HSE06 run on a Si dangling bond (backed by two N and one O) near the interface of Si4O5N2 on Si(001), 1.9 Å into the amorphous Si4O5N2 from interface 1 (remark: one site in one model; this method missed its lab check) finished: a_iso (29Si, atom with the most spin, q = 0) = -1036.1 MHz
optB88-vdW//r2SCAN+rVV10 run on a-HfO₂ with an OH site density of 6.7 sites/nm², butanoic acid adsorbed, 1.19 nm² supercell (remark: not checked against measurements; one patch of a glass that a learned potential made) finished: non-dissociative adsorption energy (negative if bound) = -1.56 eV
PBEsol run on Cl at the Σ5 (210)[001] symmetric tilt grain boundary in fcc Rh, one solute atom per 0.81 nm² (remark: only its sign in r2SCAN was checked against measurements) finished: Rice-Wang ΔW_sep per solute, no solute migration to a better surface site after cleavage (< 0 embrittling) = -3.29 eV
r2SCAN on HSE06 geometries run on HfZrO₄ (HZO) [Pc], C–H complex (C_O–Hᵢ), polar orthorhombic phase, Hf and Zr in alternate (001) planes, charge 0, spin 1/2, on the O site with 2 Hf and 1 Zr at a mean 2.11 Å, about C1 symmetry, nucleus: Zr with 6 O at 2.05 to 2.29 Å and 1 C at 2.30 Å, 2.3 Å from the atom with the most spin (remark: this charge is never the stable one; the isotropic part is numerically unsure by about 3 MHz; the isotropic part lacks core polarization; in a test radical the isotropic part was over 25% off the all-electron value) finished: a_iso(⁹¹Zr) = -55.0 MHz
RPBE run on N₂H₄ on Ru(0001)-(1×1)-H with H in fcc hollow sites, not dissociated, surface concentration 0.99E14 cm-2 (remark: not checked against measurements) finished: E_slab+ads − E_slab − E_ads,free = 0.02 eV
ωB97M-V//ωB97X-D3(BJ) run on gas-phase dissociation Zr(SiMe3)Cl3⁻ → ZrCl3⁻ + SiMe3 (remark: not checked against measurements; a ground state's spin is unsure) finished: dissociation energy at 0 K = 2.63 eV
PBEsol run on B2 ZrOs, at the r2SCAN equilibrium geometry finished: ρ₀λ figure of merit in the constant-mean-free-path approximation = 17.8 ×10⁻¹⁶ Ω m²
r2SCAN+rVV10 run on 2-cation-layer free-standing (0001) slab of hexagonal wurtzite ZnO (P63mc), 2 H⁺ on the negative surface balanced by as many OH⁻ on the positive surface, adsorbed in a 36 Å² (2×2) cell (remark: not checked against measurements) finished: distance between cation planes 1 and 2, counting from the positively polarised side = 2.617 Å
transition-state theory with Eckart tunneling on CCSD(T)//ωB97X-D3(BJ) run on gas-phase reaction RuO4 + Si(OH)(NH2)3 → RuO3(OSi(NH2)3)(OH), second reactant: a molecular model of a silanol on nitride; surface modeled: silicon nitride (remark: not checked against measurements; its basis overbinds saddles with such heavy atoms, so the barrier is probably too low) finished: log10 k at 100 °C (high-pressure limit, k in cm³ molecule⁻¹ s⁻¹) = -29.9, log10 k at 200 °C (high-pressure limit, k in cm³ molecule⁻¹ s⁻¹) = -26.8, log10 k at 300 °C (high-pressure limit, k in cm³ molecule⁻¹ s⁻¹) = -24.8, log10 k at 400 °C (high-pressure limit, k in cm³ molecule⁻¹ s⁻¹) = -23.3
r2SCAN+rVV10 run on initially clean Ir(100) after adsorption of 3.4 H atoms per nm², 1.18 nm² surface cell finished: avg. Bader partial charge, added H on 2 Ir = -0.14 e, mean H-Ir bond distance for added H coordinated to 2 Ir = 1.789 Å
HSE06-D3(BJ)//r2SCAN+rVV10 with a CCSD(T) cluster correction run on SiO₂ (amorphous, OH coverage 4.1 nm⁻²), reaction O-H* + SiH3Me → O-SiH2Me* + H2 (first ligand exchange), 1.45 nm² supercell (remark: not checked against measurements; one patch of a glass that a learned potential made) finished: ΔE_ads of the pre-reaction complex (negative when bound) = -0.56 eV, E(separated products) − E(separated reactants) = -1.16 eV, energy of the adsorbed products relative to the separated reactants, prior to desorption = -1.21 eV, desorption energy of the gaseous byproduct = 0.05 eV
PBEsol run on a-Ta₂O₅ terminated by OH at an areal density of 4.7 nm⁻², band of the Ta-O stretch of OH bonded to Ta (mixed with the bend of OH bonded to Ta; the lower in wavenumber of 2 such; one mode per cell), cell area 1.3 nm² (remark: one small patch, and a learned potential made the glass) finished: average length of the stretching bonds = 1.993 Å
scalar-relativistic MP2 run on an isolated pair of neutral Cu and Ga atoms, lowest electronic state found, relative to the separate atoms (remark: not checked against measurements) finished: energy relative to the separated atoms at R = 1.6 Å = 3.530 eV, energy relative to the separated atoms at R = 1.8 Å = -0.254 eV, energy relative to the separated atoms at R = 2 Å = -1.707 eV
B2GP-PLYP-D3(BJ)//ωB97X-D3(BJ) run on the gas-phase dissociative ionization e⁻ + Hf(NEtMe)3 → Hf(NEtMe)2⁺ (rearranged) + NEtMe + 2 e⁻ (remark: not checked against measurements) finished: minimum energy thermochemically required for the reaction at 0 K = 9.13 eV
HSE06 on r2SCAN geometries run on Ge (germanium) [Fd3̄m], ordered alloy with Sn substituting for 1 of 8 Ge atoms, charge-neutral Ge₇Sn cell with P4̄3m symmetry, under [111] uniaxial tensile stress, remaining stresses zero (remark: on a coarse k-mesh that may miss the band edges) finished: Eg at the highest stress reached in r2SCAN (highest filled to lowest empty state, 0 if the impurity supplies carriers) = 0.00 eV
RPBE on rescaled r2SCAN geometries run on WC (tungsten carbide) [P6̄m2], isolated 0.76 nm thick (101̄0) slab, 6-atomic-layer slab, asymmetrically terminated, topmost layer C, 300 K, J ∥ [0001] (remark: not checked against measurements; a lower magnetic state may have been missed; functionals differ widely on its moments) finished: ballistic conductance per unit width = 9.78 G₀/nm, ballistic conductance per unit cross-sectional area = 0.993 ×10¹⁵ S/m², ballistic G/A as a fraction of the bulk value = 4.34, electrical conductivity normalized to the bulk value for the same constant relaxation time = 3.00